First-principles data

formula; space group; functional; result
Cm(OH)3; P6_3/m; DFT-r2SCAN; net magnetic moment 0.00 μB per formula unit
C6H10CuN2O6S; P-1; r2SCAN+rVV10; "electron effective mass along a direction 12° from [100] 9.3 m_e; electron effective mass at 12° from the b axis 38 m_e"
O8Pb2TeU; P2_1/c; DFT-r2SCAN; "mean Bader basin volume V_Bader of Pb 22.0 Å³; mean Bader basin volume V_Bader of U 14.7 Å³; mean Bader basin volume V_Bader of Te 8.6 Å³; mean Bader basin volume V_Bader of O 14.0 Å³"
YB5O9; P21/c; DFT-HSE06; calculated band-gap energy 7.40 eV
ScAuAl; P-62c; DFT-r2SCAN; ΔE_f -0.83 eV atom⁻¹
Cu4Mg2Sr3; C2/m; DFT-r2SCAN; "spectral reflectance R(λ) at 450 nm 61 %; spectral reflectance R(λ) at 550 nm 70 %; spectral reflectance R(λ) at 633 nm 72 %; spectral reflectance R(λ) at 650 nm 72 %"
FrLiSe; P4/nmm; r2SCAN+rVV10; "electron DOS mass m_de 0.24 m_e; conduction-band effective DOS at 300 K 2.9e+18 cm^-3; splitting between the lowest and second-lowest conduction bands 0.12 eV; effective mass of holes 1.5 m_e; density-of-states mass m_d* for holes 3.6 m_e; effective valence band density of states (300 K) 1.7e+20 cm^-3"
CH3NH3SnBr3; Pm; DFT-HSE06; calculated band-gap energy 1.27 eV